r²SCAN gives a Ga atom (bonded to 4 O; 3.83 Å from the defect) at interstitial H (charge -1; as H on metal; nearest metals Ga at 1.7 Å, Zn at 1.8 Å, Ga at 2.5 Å, In at 2.9 Å and In at 3.2 Å) in amorphous phase of InGaZnO4 (3 K/ps quench) (remark: such values missed their lab check; a learned potential made the glass; usually not the lowest form at this charge) a gallium-71 quadrupolar coupling C_Q of 10.9 MHz and an EFG asymmetry parameter η of 0.67.